First-principles data

Crystal  Case  Theory  Remark  Core-level V 2p binding-energy shift (relative to vanadium (V, which isn't a vacancy) on Si's site at charge +1) [eV]
4H-SiC  interstitial F next to a vanadium substitutional on Si, 4H polytype, charge +2, on the Si site with 4 C at 1.88 to 1.89 Å, atom: V with 1 F at 1.88 Å, 4 C at 1.92 to 2.05 Å and 3 Si at 2.51 to 2.52 Å, part of the defect  HSE06 ΔSCF on r2SCAN geometries  such values missed their lab check, which had only other elements  0.39